Computed values

formula & case & theory & remark & result \\
\hline
bare cubic TaN(100), distorted & reaction Hf(NMe2)4 → C8H23HfN4* + H* (by C-H scission, on the surface's metal atoms; Hf(NMe2)4 = tetrakis(dimethylamido)hafnium) at a full inhibitor layer of ethanol (bound by EtOH → C2H5O* + ½ H2; 7.8 per nm²), less one molecule per cell,, supercell area of 1.54 nm² & r²SCAN+rVV10 & the ideal slab's distortion is peculiar to this cell & q_B(reacting C, TS) from Bader charge analysis 0.60 e; q_B(reacting H, TS) from Bader charge analysis -0.38 e \\
O-terminated TiN(111) with 1 ML O on the sites of the next N layer and H on 1/3 of the O atoms & reaction Ru(cymene)(chd) → C16H21Ru* + H* (by C-H scission; Ru(cymene)(chd) = (1,3-cyclohexadiene)(p-cymene)ruthenium), supercell area of 0.93 nm² & r²SCAN+rVV10 & crowded by its periodic images & q_B(reacting C, TS) from Bader charge analysis -0.09 e; q_B(reacting H, TS) from Bader charge analysis 0.60 e \\
bare ruthenium(0001) & reaction Ru(tmm)(CO)3 → Ru(tmm)(CO)2* + CO* (Ru(tmm)(CO)3 = tricarbonyl(trimethylenemethane)ruthenium) at a full inhibitor layer of (dimethylamino)dimethyl(octyl)silane (bound by SiMe2(nOct)(NMe2) → SiC12H28N* + ½ H2; 1.9 per nm²), supercell area of 1.57 nm² & r²SCAN+rVV10 & - & q_B(reacting C, TS) from Bader charge analysis 0.60 e \\
bare tungsten(110) & reaction C3H7O* → C3H6O + H* at a full inhibitor layer of isopropanol (bound by iPrOH → C3H7O* + ½ H2; 4.0 per nm²), supercell area of 1.48 nm² & r²SCAN+rVV10 & - & q_B(reacting C, TS) from Bader charge analysis 0.34 e; q_B(reacting O, TS) from Bader charge analysis -1.19 e; q_B(reacting H, TS) from Bader charge analysis -0.18 e \\